RPBE on rescaled PBEsol geometries run on CoAl (Pm-3m), freestanding 1.26-nm-diameter nanowire oriented along the [111] direction, 54 atoms per repeat, as Al27Co27, 300 K, current along the wire (remark: not checked against measurements; functionals differ widely on its moments; the k-mesh may miscount a channel) finished: ballistic conductance G_b = 9.66 G₀, ballistic conductance per unit cross-sectional area = 0.582 ×10¹⁵ S/m², ballistic conductance per area normalized to the bulk value = 1.38, σ/σ_bulk (same constant τ) = 0.681, ratio of majority-spin to total ballistic conductance = 44 %
optB88-vdW//r2SCAN+rVV10 run on amorphous Ta2O5 with 4.7 OH per nm², reaction MoCl5 → MoCl4* + Cl* at a full inhibitor layer of ethanol (bound by EtOH + OH* → C2H5O* + H2O; 4.7 per nm²), less one molecule per cell,, 1.27 nm² cell (remark: not checked against measurements; one patch of a glass that a learned potential made; other bonds change too; the slab has a lower form) finished: reaction energy to the adsorbed products, relative to the separated reactants = -0.34 eV
ωB97X-D3(BJ) run on gaseous B(NH3), name: ammineboron (remark: the neutral has a lower form) finished: net Hirshfeld charge on the B atom = -0.35 e, Hirshfeld charge of the ammine ligand = 0.35 e, Hirshfeld spin population ρ_spin(B) = 0.87, Hirshfeld spin population on coordinated ammonia = 0.13
r²SCAN run on oxygen interstitial in melt-quenched amorphous InGaZnO4 (270 K/ps), at a site where it rests at charge 0 as a peroxide ion, with O bonded to Zn at 1.91 Å, Zn at 1.98 Å, and O bonded to Ga at 1.91 Å, Zn at 2.16 Å (remark: a learned potential made the glass; not checked against measurements, and a related check on crystals missed; one site in one model) finished: (2−/0) level relative to the valence band maximum = 0.59 eV
r2SCAN on r2SCAN+rVV10 geometries run on amorphous HfO2 surface at a coverage of 6.7 OH per nm², F atom (in ClF, which has no bond to the surface; bonded to Cl; accepting an H bond from O) of reacted ClF3 (split into ClF (with no bond to the surface) and 2 × F (on Hf)), coverage 0.84 per nm² (remark: one small patch, and a learned potential made the glass; other products may be lower) finished: ground-state Bader charge of F = -0.48 e
HISS + one-dimensional multiphonon theory with HSE06 coupling run on ZnO, Ag dopant on a Zn site, net spin 1 μB at charge 0 and 0 μB at charge -1 (remark: from an extrapolated curve; near or past the s-wave limit, so it only shows fast capture; depends on where the coupling is taken; such values missed their lab check badly, and real capture can be far faster) finished: hole capture cross-section σ_p at 300 K via direct multiphonon emission, defect charge q = -1 before capture = 1.4e-14 cm²
r²SCAN run on Ti2PbC MAX phase (remark: not checked against measurements) finished: A_FS (sum of spin-up and spin-down) = 24.1 Å⁻², average Fermi velocity = 5.19 ×10⁵ m/s, DOS at E_F = 0.523 states/(eV atom)
binary-encounter-Bethe (BEB) theory on Hartree-Fock orbitals with an ωB97M-V threshold run on gaseous GeCl(OMe), name: chloro(methoxo)germanium (remark: not checked against measurements) finished: total EI cross section (100 eV) = 10.1 Å², total EI cross section (200 eV) = 8.00 Å², total EI cross section (500 eV) = 4.67 Å², total EI cross section (1000 eV) = 2.82 Å²
HSE06 run on low quartz (SiO2), P–B complex (P_Si–B_Si), charge +1, spin 1/2, about C1 symmetry finished: sum of B atomic spin populations = -0.02 electrons, sum of O atomic spin populations = 1.02 electrons, sum of P atomic spin populations = 0.00 electrons, sum of Si atomic spin populations = 0.00 electrons
RPBE//rev-vdW-DF2 run on surface decomposition of Al(CH3)3F* to Al(CH3)3* + F* on the Al termination of Al3Ti(110) finished: transition-state energy relative to the adsorbed reactant = 0.95 eV
optB88-vdW//r2SCAN+rVV10 run on clean platinum (111) surface, MoOCl4 adsorbed, 1.07 nm² cell (remark: not checked against measurements; its electronic state is in doubt) finished: adsorption energy for molecular (undissociated) adsorption, negative if favorable = -1.81 eV
r2SCAN+rVV10//rev-vdW-DF2 run on AlHCl2* → AlCl2* + H* on Rh(111) (remark: the same calculation in rev-vdW-DF2 missed its lab check; the slab's lower magnetic state isn't used) finished: transition-state energy relative to the adsorbed reactant = 0.03 eV, TS energy vs. gas-phase reactant = -3.29 eV
LAK on r2SCAN geometries run on amorphous gallium-zinc oxide (1:1 Ga:Zn), O atom (neighbours Ga at 1.82 Å (which has 3 O), Ga at 1.89 Å (4 O), Zn at 1.93 Å (3 O); 2.92 Å from the defect) at an O vacancy (charge +2; the missing O was bonded to 2 Ga and 2 Zn; nearest metals Ga at 2.5 Å, Zn at 2.6 Å, Zn at 3.0 Å, Ga at 3.1 Å and Zn at 3.1 Å) (remark: such values missed their lab check; a learned potential made the glass) finished: ¹⁷O NMR quadrupolar coupling parameter C_Q = 6.29 MHz, EFG tensor asymmetry = 0.15
PBEsol ΔSCF on r2SCAN+rVV10 geometries run on clean NiSi(010) (Pnma setting, b the shortest axis), surface Ni atom (bonded to 4 Si, and to O of the adsorbate; 0.1 Å above the adsorbate-free surface's top heavy atom) beside intact adsorbed EtCOOH, coverage 0.89 per nm² (remark: its lab check passed, but had no case like this; the thin slab distorts; the surface is metastable, as it has a lower form; at best metastable, as a reacted form is lower; a bond of the surface opens) finished: Ni 2p3/2 binding energy shift relative to the substrate peak = -0.89 eV
rev-vdW-DF2 run on Ge in place of one Ir atom 0.8 Å below the Si-terminated IrSi(011) surface, axes b < a < c, Ge relaxes off the site (remark: this method missed its lab check on pure metals; metastable, as the impurity lies lower away from the site; reference state: a whole plane shifted sideways, so it may depend on the slab's size) finished: E_segr from a like site at 3.5 Å depth to this site (negative if exothermic) = -1.17 eV
B3LYP-D4/C-PCM with no outer waters run on [Zn(C2H7NO)(OH)(H2O)]⁺(aq), distorted tetrahedral, singlet, ligand bound by 1 alcohol OH and 1 amine N, protonated at coordinated alcohol O; ligand, in any protonation state: ethanolamine finished: distance from the most positive H to its bonded O atom = 0.972 angstrom, zero-point vibrational energy = 362.0 kJ mol⁻¹, coordination number of zinc = 4